r2SCAN gives Ca₆Au₂Sn₇ intermetallic (C2/m, monoclinic) a cell volume per atom of 28 A^3/atom.